r2SCAN meta-GGA gives Ca5P3F (0001) [P6_3/mcm] (terminated by half a plane of Ca2F over Ca3P3) a lowest empty surface level below the bottom of the conduction band of 0.15 eV and a direction-averaged surface stress (tensile positive) of 0.3 N/m.